Calculated properties

1. amorphous InZnO_x (In/Zn = 1/3), O atom (bonded to 4 Zn; 2.62 Å from the defect) at interstitial H (charge -1; as H on metal; nearest metals Zn at 1.6 Å, Zn at 1.7 Å, Zn at 2.0 Å, Zn at 2.6 Å and Zn at 3.4 Å): LAK on r2SCAN geometries (remark: such values missed their lab check; a learned potential made the glass; usually not the lowest form at this charge; the sign means little, as η is near 1) nuclear quadrupole coupling constant C_Q of ¹⁷O -2.09 MHz
2. Ga2O3 with an amorphous structure, O atom (bonded to 3 Ga at 1.82 to 2.13 Å), defect-free, melt-quenched sample 8: r2SCAN with semicore states (remark: such values missed their lab check; a learned potential made the glass) nuclear quadrupole coupling constant C_Q of ¹⁷O 6.21 MHz
3. In2O3 with an amorphous structure, O atom (bonded to 4 In; 2.72 Å from the defect) at an O vacancy (charge 0; the missing O was bonded to 4 In; nearest metals In at 1.8 Å, In at 1.9 Å, In at 2.2 Å, In at 2.9 Å and In at 3.5 Å): LAK on r2SCAN geometries (remark: such values missed their lab check; a learned potential made the glass; it may ionize in a larger cell) nuclear quadrupole coupling constant C_Q of ¹⁷O 2.64 MHz
4. amorphous InZnO_x (In/Zn = 1/2), O atom (bonded to 2 In and 2 Zn; 3.10 Å from the defect) at an O vacancy (charge +2; the missing O was bonded to 2 In and 2 Zn; nearest metals Zn at 2.1 Å, Zn at 2.3 Å, In at 2.4 Å, In at 2.4 Å and Zn at 2.8 Å): r2SCAN meta-GGA (remark: such values missed their lab check; a learned potential made the glass; includes a lasting rearrangement of the glass) nuclear quadrupole coupling constant C_Q of ¹⁷O -3.38 MHz, asymmetry parameter η of the electric field gradient tensor 0.71
5. amorphous InGaZnO4 of low density (5.24 g/cm³), O atom (bonded to 1 In and 2 Ga; 3.28 Å from the defect) at an O vacancy with one H 2.3 Å away (charge +1; as H on metal; the missing O was bonded to 1 In, 1 Ga and 1 Zn; the metals nearest to the vacant site are In at 2.1 Å, Zn at 2.4 Å, Ga at 3.3 Å, In at 3.5 Å and Zn at 3.7 Å): HSE06 on r2SCAN geometries (remark: such values missed their lab check; a learned potential made the glass; includes a lasting rearrangement of the glass) nuclear quadrupole coupling constant C_Q of ¹⁷O 6.30 MHz
6. amorphous In-Ga-Zn oxide (In:Ga:Zn = 2:3:1), O atom (bonded to 1 In and 2 Ga; 2.85 Å from the defect) at interstitial H (charge -1; as a hydroxyl; nearest metals Ga at 2.4 Å, Ga at 2.8 Å, Zn at 2.8 Å, In at 2.9 Å and In at 3.1 Å): HSE06 on r2SCAN geometries (remark: such values missed their lab check; a learned potential made the glass; it may ionize in a larger cell; metals trap two of the electrons, and in HSE06 such forms are almost never as stable as charge +1; includes a lasting rearrangement of the glass) nuclear quadrupole coupling constant C_Q of ¹⁷O 5.74 MHz
7. amorphous InGaO_x (In/Ga = 1/1), O atom (bonded to 1 In and 2 Ga at 1.86 to 2.11 Å), defect-free, melt-quenched sample 6: LAK on r2SCAN geometries (remark: such values missed their lab check; a learned potential made the glass) nuclear quadrupole coupling constant C_Q of ¹⁷O 2.45 MHz
8. amorphous GaZnO_x (Ga/Zn = 2/1), O atom (bonded to 2 Ga and 1 Zn; 3.73 Å from the defect) at an O vacancy (charge +2; the missing O was bonded to 3 Ga and 1 Zn; nearest metals Ga at 2.4 Å, Ga at 2.4 Å, Ga at 2.5 Å, Zn at 2.7 Å and Zn at 3.0 Å): LAK on r2SCAN geometries (remark: such values missed their lab check; a learned potential made the glass; includes a lasting rearrangement of the glass) nuclear quadrupole coupling constant C_Q of ¹⁷O 4.92 MHz
9. amorphous InZnO_x (In/Zn = 2/1), O atom (bonded to 2 In and 2 Zn at 2.02 to 2.20 Å), defect-free, melt-quenched sample 3: LAK on r2SCAN geometries (remark: such values missed their lab check; a learned potential made the glass) nuclear quadrupole coupling constant C_Q of ¹⁷O -2.80 MHz
10. amorphous GaZnO_x (Ga/Zn = 1/5), O atom (bonded to 1 Ga and 3 Zn at 1.85 to 2.23 Å), defect-free, melt-quenched sample 4: LAK on r2SCAN geometries (remark: such values missed their lab check; a learned potential made the glass) nuclear quadrupole coupling constant C_Q of ¹⁷O 3.73 MHz
11. amorphous InGaO_x (In/Ga = 1/2), O atom (bonded to 2 In and 1 Ga; to 3 In and 1 Ga without the defect; 2.53 Å from the defect) at interstitial H (charge -1; as H on metal; nearest metals In at 1.7 Å, In at 2.3 Å, Ga at 3.0 Å, In at 3.1 Å and Ga at 3.1 Å): LAK on r2SCAN geometries (remark: such values missed their lab check; a learned potential made the glass; usually not the lowest form at this charge) nuclear quadrupole coupling constant C_Q of ¹⁷O 3.43 MHz
12. amorphous InGaO_x (In/Ga = 2/1), O atom (of a hydroxyl; neighbours In at 2.22 Å (which has 5 O), Ga at 2.22 Å (6 O), In at 2.43 Å (6 O); H at 0.971 Å; 0.97 Å from the defect) at interstitial H (charge +1; as a hydroxyl; nearest metals In at 2.6 Å, Ga at 2.6 Å, In at 2.7 Å, In at 2.8 Å and In at 3.5 Å): r2SCAN meta-GGA (remark: such values missed their lab check; a learned potential made the glass) nuclear quadrupole coupling constant C_Q of ¹⁷O -6.28 MHz, asymmetry parameter η of the electric field gradient tensor 0.51